DFT results

BaInBi (P3m1)
functional: r2SCAN+rVV10
calculated density: 6.87 g/cm^3
energy relative to competing phases: 48 meV atom⁻¹
atomisation energy per atom: 3.24 eV/atom